Calculated properties

1. cubic perovskite lead metastannate: SCAN mean electron mass 0.27 m_e
2. Hf3SiO8 (space group C2/m): r²SCAN mean electron mass 0.72 m_e
3. Ga2PAs (space group Cmm2), ε_[100] = -3%, uniaxial: LDA (remark: doubtful) mean electron mass 0.16 m_e
4. MgCd4Zn3O8 (space group Pm), ε_[001] = +1.2%, uniaxial: GGA-PBEsol (remark: doubtful: the gap is so narrow that the bands may be inverted) mean electron mass 0.07 m_e
5. SnSi4C5 (space group R3m): GFN1-xTB (tight binding) mean electron mass 0.66 m_e
6. WMoSSe3 (space group P3m1), under biaxial strain of +3% in the (0001) plane: GFN1-xTB (tight binding) mean electron mass 0.88 m_e
7. Pb4Sn2S4TeSe (space group Amm2), under biaxial strain of +0.5% in the (001) plane: GGA-PBE mean electron mass 0.45 m_e
8. La2BiAlO6 (space group P-6m2), in the La2YAlO6 lattice: r²SCAN (remark: doubtful) mean electron mass 2.76 m_e
9. Sr2HfZrO6 (space group P4/m): PBE+U mean electron mass 0.51 m_e
10. wurtzite-derived zinc silicon nitride, under biaxial strain of -0.5% in the (001) plane: TPSS mean electron mass 0.35 m_e
11. selenium dioxide (space group P41212): optB88-vdW (remark: doubtful) mean electron mass 1.40 m_e
12. GeSc2Sb2Te7 (space group P3m1): LDA (remark: doubtful: the gap is so narrow that the bands may be inverted) mean electron mass 2.33 m_e
13. AlB4N5 (space group R3m): r2SCAN+rVV10 mean electron mass 0.48 m_e
14. MgNiO2 (space group R-3m), under biaxial strain of -1.2% in the (0001) plane: GGA-PBEsol mean electron mass 1.81 m_e
15. Rb2Au2Hf2PN3 (space group Fmm2): GGA-PBEsol (remark: doubtful) mean electron mass 0.32 m_e
16. LaMnBiO (space group P4/nmm), external pressure of 4 GPa: GGA-PBEsol (remark: doubtful: the gap is so narrow that the bands may be inverted) mean electron mass 8.55 m_e